Computed values

At the DFT-PBEsol level, monoclinic Bi1 Cs2 O4 Sb1 (No. 5) shows a formation energy of -1.29 eV/atom.